Computed values

## SiGe (Pmna), neutral Si-on-Ge antisite, under -3% of biaxial strain in the (001) plane, 32-atom cell, Ge-rich
PET-MAD-S 1.6 (machine-learned potential) results
defect formation enthalpy ΔH$_{f}$: -0.08 eV

## Ta$_{3}$Hf$_{2}$C$_{5}$ (Immm), neutral tantalum antisite on the hafnium site ($\mathrm{Ta_{Hf}}$), 30-atom supercell, elemental reference states
PET-MAD-S 1.6 (machine-learned potential) results
defect formation enthalpy ΔH$_{f}$: 0.87 eV

## IrAl (P3m1), neutral Al vacancy (site 3 of 4), under -3% of biaxial strain in the (0001) plane, 32-atom cell, Al-rich
PET-OMAD-S (machine-learned potential) results
defect formation enthalpy ΔH$_{f}$: 1.58 eV

## AlGaP$_{2}$ (R3m), neutral vacancy on the gallium sublattice ($\mathrm{V_{Ga}}$), 28-atom supercell, elemental reference states
r²SCAN results
remark: doubtful: it includes the strain energy of another functional's geometry
defect formation enthalpy ΔH$_{f}$: 4.97 eV

## MoWTaS$_{6}$ (Cm), neutral vacancy on the sulfur sublattice ($\mathrm{V_{S}}$) (site 3 of 6), 27-atom supercell, elemental reference states
PET-OMat-S (machine-learned potential) results
remark: doubtful: it includes the strain energy of another functional's geometry
defect formation enthalpy ΔH$_{f}$: 3.05 eV

## Ga$_{2}$CaGeTe (P6$_{3}$mc), neutral oxygen interstitial ($\mathrm{O_{i}}$), 30-atom supercell, elemental reference states
MACE-MPA-0 (machine-learned potential) results
defect formation enthalpy ΔH$_{f}$: -4.08 eV

## HfTa2ZrSi4 (Pmm2), neutral Hf vacancy, 32-atom cell, from the pure elements
r²SCAN results
defect formation enthalpy ΔH$_{f}$: 2.49 eV

## YIn2GaO6 (R3), neutral Ga interstitial, 40-atom cell, from the pure elements
r²SCAN results
remark: doubtful: it includes the strain energy of another functional's geometry
defect formation enthalpy ΔH$_{f}$: 3.55 eV

## Hf$_{2}$CN (P4/mmm), neutral nitrogen antisite on the carbon site ($\mathrm{N_{C}}$), 32-atom supercell, elemental reference states
GGA-PBE results
remark: doubtful: it includes the strain energy of another functional's geometry
defect formation enthalpy ΔH$_{f}$: -1.51 eV

## In₂GaAlO₆ (#187), V_{O}× (next to 3 Ga), 30-atom cell, from the pure elements
GGA-PBE results
defect formation enthalpy ΔH$_{f}$: 4.13 eV

## Heusler LiPd2Ge (Fm-3m), neutral Li-on-Pd antisite, 32-atom cell, from the pure elements
rev-vdW-DF2 results
remark: doubtful: it includes the strain energy of another functional's geometry
defect formation enthalpy ΔH$_{f}$: 0.01 eV

## MgZnO2 (P4/mmm), neutral F interstitial, 32-atom cell, from the pure elements
GGA-PBEsol results
defect formation enthalpy ΔH$_{f}$: 1.98 eV

## Al$_{2}$TaTi (C2/m), neutral vacancy on the titanium sublattice ($\mathrm{V_{Ti}}$) (next to 8 Al, 2 Ta and 2 Ti), 36-atom supercell, elemental reference states
AM05 results
remark: doubtful: it includes the strain energy of another functional's geometry
defect formation enthalpy ΔH$_{f}$: 2.46 eV

## Si$_{6}$Ge$_{5}$Sn (P3m1), neutral vacancy on the silicon sublattice ($\mathrm{V_{Si}}$) (site 4 of 6), 36-atom supercell, elemental reference states
r²SCAN results
remark: doubtful
defect formation enthalpy ΔH$_{f}$: 3.15 eV

## 4H-zinc monosulfide (P6$_{3}$mc), neutral copper interstitial ($\mathrm{Cu_{i}}$), in the sulfur-rich limit, using a cell of 32 atoms
LDA results
remark: doubtful: it includes the strain energy of another functional's geometry
defect formation enthalpy ΔH$_{f}$: 3.09 eV

## LaYTa2O8 (P2), neutral Y interstitial, 24-atom cell, from the pure elements
GGA-PBE results
remark: doubtful
defect formation enthalpy ΔH$_{f}$: 3.15 eV

## BiAlMg$_{14}$ (P-6m2), neutral aluminum interstitial ($\mathrm{Al_{i}}$), 32-atom supercell, elemental reference states
PET-MAD-S 1.6 (machine-learned potential) results
defect formation enthalpy ΔH$_{f}$: 1.54 eV

## Ga$_{2}$CuAgSe$_{4}$ (I-4), neutral vacancy on the silver sublattice ($\mathrm{V_{Ag}}$), 32-atom supercell, elemental reference states
MACE-MPA-0+D3(BJ) (machine-learned potential) results
defect formation enthalpy ΔH$_{f}$: 0.16 eV

## Cs2RbI3 (I4/mmm), neutral Cs vacancy, 30-atom cell, from the pure elements
MACE-MPA-0 (machine-learned potential) results
defect formation enthalpy ΔH$_{f}$: 2.33 eV

## Pt2Al3 (P-3m1), neutral Al vacancy (11-fold site), under -0.8% of biaxial strain in the (0001) plane, 45-atom cell, Al-rich
r²SCAN results
remark: doubtful: it includes the strain energy of another functional's geometry
defect formation enthalpy ΔH$_{f}$: 2.82 eV

## Ga2Al2SnO8 (C2/m), neutral Ga vacancy, 39-atom cell, from the pure elements
r2SCAN+D3(BJ)-ATM results
defect formation enthalpy ΔH$_{f}$: 10.61 eV

## K2Sb4S7 (C2/c), neutral S vacancy (site 1 of 4), 26-atom cell, from the pure elements
r2SCAN+D4 results
remark: doubtful: it includes the strain energy of another functional's geometry
defect formation enthalpy ΔH$_{f}$: 1.80 eV

## Sn$_{3}$In$_{3}$ZrCa (P4mm), neutral vacancy on the calcium sublattice ($\mathrm{V_{Ca}}$), 32-atom supercell, elemental reference states
PET-OMat-S (machine-learned potential) results
defect formation enthalpy ΔH$_{f}$: 1.56 eV

## Hf3Zr2N5 (R-3m), neutral Zr vacancy, 30-atom cell, from the pure elements
optB88-vdW results
remark: doubtful: it includes the strain energy of another functional's geometry
defect formation enthalpy ΔH$_{f}$: 2.47 eV